Calculated properties

[HSE06+rVV10 on r²SCAN+rVV10 geometries] one Y atom on free-standing pristine monolayer GaS, where it lands, in a periodic sheet of 64 atoms: E_HOMO − E_vac (atom side) = -4.24 eV, lowest unoccupied eigenvalue aligned to the electrostatic vacuum potential on the atom's side = -3.20 eV
[HSE06+rVV10 on r²SCAN+rVV10 geometries] free-standing monolayer 1T-HfS2 with one S vacancy in the upper face, supercell containing 47 atoms, periodic in-plane: highest filled level relative to the vacuum (upper face) = -5.17 eV, lowest empty level relative to the vacuum (upper face) = -4.81 eV